Computed values

Sc4PdIn3 in No. 123, (1 1 0) surface plane, d_slab = 11.6 Å; HSEsol; density of states within about 0.2 eV of the Fermi level 0.493 states/eV per atom
La2ScIr4Sb3 in No. 21; r2SCAN+rVV10; density of states within about 0.4 eV of the Fermi level 0.576 states/eV per atom
ScWO4 in Cmmm; TM; density of states within about 0.2 eV of the Fermi level 0.332 states/eV per atom
1T-PtSe2 in P-3m1; vdW-DF-cx; density of states within about 0.4 eV of the Fermi level 0.239 states/eV per atom
Ta2W2S7Te in No. 156, neutral S-site vacancy (site 5 of 7), cell size N_atoms = 36; DFT-PBEsol; density of states within about 0.4 eV of the Fermi level 0.322 states/eV per atom
CaCuPtO4 in No. 74; LC-ωPBE; calculated widest gap near the Fermi level 8.199 eV; calculated gap between filled and empty levels 8.199 eV; largest spin moment on one atom 0.714 μB
4H-stannic sulfide, Au substitutional on Sn, substitution level 1/18; r2SCAN+rVV10; substitution energy 2.38 eV
NbWCo6 in No. 187; hybrid DFT (HSE06); density of states within about 0.4 eV of the Fermi level 0.521 states/eV per atom
gallium(III) fluoride, (10-10) film, thickness ≈ 7 Å; DFT-PBEsol; ionization energy 9.66 eV
TiNiSi4 in C2/m, neutral Si-on-Ni antisite, 36-atom cell; DFT (r2SCAN); mean outward shift of the defect site's first shell of neighbours 0.105 Å; largest shift of a host atom 0.181 Å
Sc6Ru5Ge in No. 71; r2SCAN+D3(BJ)-ATM+SOC; density of states within about 0.4 eV of the Fermi level 0.413 states/eV per atom
scheelite-type BaWO4 in I41/a, Cs substituting for Ba, 1 in 4; hybrid DFT (HSE06); substitution energy 6.60 eV
Rb3MgH5 in No. 140, K substitutional on Rb (8-fold site), substitution level 1/12; SevenNet-l3i5 (machine-learned potential); substitution energy -0.06 eV
Ta5Al3 in Fmmm, Sc substituting for Ta (14-fold site), 1 in 20; MS0; density of states within about 0.4 eV of the Fermi level 0.517 states/eV per atom
VZnHgGa in No. 47; PET-OMat-S (machine-learned potential); bulk modulus 109 GPa
Ba9Ga4 in No. 87; DFT (r2SCAN); lattice constant a 13.67 Å; lattice constant c 5.759 Å; density 4.676 g/cm³; mean distance to the nearest neighbour 3.445 Å; shortest distance between two atoms 3.389 Å